The ligand transfer F* + TiCl4 → Cl* + TiFCl3, which hands Cl to a top Al atom (originally bonded to 2 O and 2 F; already with 2 Cl in place of as many F) on fluorinated α-Al2O3(0001), with 10.2 F per nm² (1.37 nm² cell) was studied in r2SCAN+rVV10 (remark: the ligand ends on another atom; the starting surface has a lower form), where its Cl···Al distance in the product between the atoms meant to bond equals 4.85 Å.